DFT results

When Y substituting for La (Y(La)) in hexagonal La2O3 (charge -1, spin 1/2, about Cs symmetry, nucleus: La with 7 O at 2.37 to 2.90 Å, 3.73 Å from the atom with the most spin, mean of 2 alike) is calculated with DD-PBE0 on HSE06 geometries (remark: hardly checked against measurements for such a metal; the defect's images may have set the spin's place; the orbital term is left out, and may be large; the isotropic part lacks core polarization), the A_iso(¹³⁹La) is -11.0 MHz and the b(¹³⁹La) (A∥ = a_iso + 2b) is 4.02 MHz.